Simulation summary

compound & space group & system & functional & result \\
\hline
Ti2Pt2GeSi & P-4m2 & - & LAK & formation energy -1.0 eV atom⁻¹ \\
tetragonal Rb4K2OTe2 & I4/mmm & - & DFT (PBEsol) & bulk modulus B_0 13 GPa \\
La2BiAs & R-3m & - & rMS-RPBEl & calculated band gap 0.0 eV \\
tetragonal Sc3RuAg2 & P4/mmm & uniaxial [001] strain of +2% & PET-OMat-S (machine-learned potential) & lowest ω_opt(Γ) (< 0 if imaginary) 72.48 cm⁻¹ \\